cobalt monophosphide/zinc oxide (000-1) was studied in DFT (r2SCAN), where its energy per unit interface area equals 1.12 J m-2. Y3Si5 on Si(110), with segregated S was studied in DFT (r2SCAN), where its energy per unit interface area equals 0.49 J m-2.